Calculated properties

| crystal | space group | system | theory | result |
|---|---|---|---|---|
| V2SiO4 | Fd-3m | temperature: 600 | Boltzmann equation in r2SCAN+U | average frequency-normalised phonon broadening at 600 K from r2SCAN+U Boltzmann transport calculations 1.88 %; proportion of κ_lat due to intermode phonon tunnelling at 600 K (Boltzmann transport, r²SCAN+U) 4.82 % |
| In3S2 | No. 12 | temperature: 300 | r2SCAN | largest eigenvalue of κ_lat (r2SCAN, phonon BTE, T = 300 K) 0.78 W/m·K; isotopically pure average lattice thermal conductivity at 300 K (r2SCAN, BTE) 0.58 W/m·K; four-phonon scattering rate of heat-carrying phonons normalized to their total rate at 300 K (Boltzmann equation, r2SCAN functional) 20.5 %; phonon mean free path at 50% cumulative lattice thermal conductivity at 300 K (BTE, r2SCAN) 6.6 nm; phononic thermal conductivity κ_ph parallel to the crystallographic a axis at 300 K from the BTE at the r2SCAN level 0.57 W/m·K; lattice contribution to the thermal conductivity along b at 300 K (Boltzmann transport, r2SCAN meta-GGA) 0.78 W/m·K |
| WMo6 | No. 166 | (0001) slab | r2SCAN+D4 | surface energy σ 3.56 J/m^2 |
| CaAsPO6 | No. 188 | (20-21) slab | r2SCAN | surface energy σ 0.81 J/m^2 |
| Cu3GeSe4 | No. 121 | (101) slab | r2SCAN | surface energy σ 0.49 J/m^2 |
| ZrCoIn | No. 189 | (11-21) slab | r2SCAN | surface energy σ 1.56 J/m^2 |
| VMnCoGa | No. 216 | - | r2SCAN | V/N 12.3 Å³ per atom |
| BaGa2Si4 | No. 36 | (010) slab | r2SCAN | surface energy σ 0.96 J/m^2 |
| MgPo | No. 166 | temperature: 900, bands: hse06, carriers: electrons, doping: 19 | AMSET without the carriers' screening of phonons (r2SCAN's bands fitted to HSE06's, with spin-orbit coupling) | Seebeck coefficient calculated with AMSET at 900 K and an electron concentration of 10¹⁹ cm⁻³ -276 μV K⁻¹; peak n-type thermoelectric power factor S²σ at 900 K from AMSET 19.0 μW/(cm K²); AMSET power factor at 900 K and optimal electron doping along the most favourable axis 26.3 μW/(cm K²); ratio of the maximum n-type power factor along the best axis to the worst-axis power factor at the same carrier concentration (AMSET, 900 K) 4.5; ZT at optimal n-type doping (T = 900 K, assumed κ_L) 0.80 |
| NaCa2BiTi4O12 | No. 6 | - | r2SCANh | total magnetic moment per atom 0.00 μB/atom |
| Ca2V2O7 | No. 2 | - | r2SCAN | total magnetic moment per atom 0.00 μB/atom |
| CaY2S3 | No. 12 | - | r2SCAN | modulus of elasticity in shear 54 GPa; Young's modulus 135 GPa |
| Zr2Se3 | No. 148 | - | r2SCAN+rVV10 | density ρ 5.96 g/cc; E_hull (compound itself excluded from the hull) 25 meV/atom; cohesive energy per atom 5.59 eV per atom; density of states at the Fermi level 0.39 per eV per atom |
| Li2Nb5Pd | No. 129 | - | anisotropic Eliashberg theory in PBEsol | anisotropic Eliashberg T_c 8.3 K |
| Li2Zn2InGa5As8 | No. 25 | temperature: 300 | r2SCAN+rVV10 | largest eigenvalue of κ_lat (r2SCAN, phonon BTE, T = 300 K) 13.40 W/m·K; isotopically pure average lattice thermal conductivity at 300 K (r2SCAN, BTE) 11.09 W/m·K; four-phonon scattering rate of heat-carrying phonons normalized to their total rate at 300 K (Boltzmann equation, r2SCAN functional) 7.6 %; phonon mean free path at 50% cumulative lattice thermal conductivity at 300 K (BTE, r2SCAN) 97.6 nm; phononic thermal conductivity κ_ph parallel to the crystallographic a axis at 300 K from the BTE at the r2SCAN level 12.61 W/m·K; lattice contribution to the thermal conductivity along b at 300 K (Boltzmann transport, r2SCAN meta-GGA) 13.40 W/m·K |
| LiMg2RuH7 | P63/mmc | - | r2SCAN+rVV10 | enthalpy of formation -0.42 eV per atom |